When the SrAc2S2H4 (100) surface (I4/mmm, no. 139) (8.3 Å thick film) is calculated with PBEsol, the calculated minimum vertical band gap is 1.336 eV.
When MgCdTi2N4 (Pc, no. 7) is calculated with TASK, the calculated bandgap is 3.06 eV.
We ran PET-MAD-S 1.6 (machine-learned potential) on the TiAlN (100) surface (I-4m2, no. 119) (8.3 Å thick film) and found that its surface formation energy is 1.21 J/m².
We ran HISS on the In3AsSSe2 (100) surface (Pmn21, no. 31) (8.2 Å thick film) and found that its CBM depth below vacuum is 4.20 eV.
When sulfur at the phosphorus position (S_P) in rock-salt yttrium(III) phosphide (Fm-3m, no. 225) (1-in-16 replacement) is calculated with LAK, the density of states N(E) averaged over approximately E_F ± 0.4 eV is 0.106 states/eV per atom.
We ran HSE06 on the ordered Ta0.2Nb0.8Mn (101) surface (P4/mmm, no. 123) (5.9 Å thick film) and found that its density of states N(E) averaged over approximately E_F ± 0.2 eV is 0.485 states/eV per atom.
When Nb2Ru2CN (Imma, no. 74) is calculated with r2SCAN+SOC, the density of states N(E) averaged over approximately E_F ± 0.4 eV is 0.608 states/eV per atom.
We ran r2SCAN on a neutral platinum monovacancy (V_Pt) (site 1 of 4) in Fe2Pt9Ag (P4/mmm, no. 123) (48-atom host supercell, chemical potentials taken from the elemental phases) and found that its ΔE_f is 1.05 eV.
When Mg5S3TeSe (Imm2, no. 44) is calculated with r2SCAN, the formation enthalpy is -1.45 eV/atom.
When Fe8Pt4NiPd (Amm2, no. 38) is calculated with r2SCAN (remark: doubtful: it includes the strain energy of another functional's geometry), the mixing energy relative to Fe4Pt2Ni and Fe4Pt2Pd in the I4mm structure is 16.07 meV/atom.
When a neutral cadmium monovacancy (V_Cd) (next to 4 Te) in Cd3ZnS2Te2 (Pmm2, no. 25) (simulation box of 32 atoms) is calculated with LDA, the maximum site-projected spin moment is 0.000 μ_B.
When the CoMnS3 (010) surface (P21/m, no. 11) (9.8 Å thick film) is calculated with LDA (remark: doubtful), the net magnetization is 0.22 μB/atom.